We ran r2SCAN meta-GGA on an In atom (with a share of the trapped electrons; neighbours O at 2.12, 2.14 and 2.18 Å; nearest metal In at 2.90 Å; 3.11 Å from the defect) at interstitial H (charge -1; as a hydroxyl; nearest metals Ga at 2.5 Å, Ga at 2.6 Å, Zn at 2.6 Å, In at 2.7 Å and Ga at 2.8 Å) in amorphous InGaZnO4 generated with a cooling rate of 270 K/ps (remark: not checked against measurements; a learned potential made the glass; it may ionize in a larger cell; metals trap two of the electrons, and in HSE06 such forms are almost never as stable as charge +1; includes a lasting rearrangement of the glass; without the cell's charged background, about 0.2 eV higher per unit of positive charge; with the core hole its sign may differ) and found that its ΔE_B(In 1s, initial state) with respect to the pristine-film In average is 0.13 eV and its initial-state In 1s core-level binding energy shift relative to the same atom in the defect-free structure is 0.04 eV.